Computed values

formula & system & theory & remark & result \\
\hline
amorphous SiO2 with 4.1 OH per nm² & reaction O-H* + SiH3(NiPr2) → O-SiH3* + HNiPr2 (SiH3(NiPr2) = (diisopropylamino)silane), 1.45 nm² cell & r2SCAN+rVV10 & this method missed its lab check on barriers; one patch of a glass that a learned potential made; the reference surface relaxed to a lower form; the slab has a lower form & barrier height measured from the adsorbed state 0.22 eV; TS energy relative to separated reactants -0.88 eV \\
H/Si(110) at a coverage of one H on every top-layer Si atom & etch step (*Si)(*SiH)SiH2 + H(g) → (*Si)SiH3 + *SiH• (H• breaking the Si-Si chain bond; once the site has reacted with 1 H2), cell area 1.25 nm² & HSE06-D3(BJ)//r2SCAN+rVV10 & this method missed its lab check on barriers; no saddle was found; other bonds change too; semilocal DFT tends to lower or remove radicals' barriers & activation energy relative to the start of the reaction path 1.36 eV \\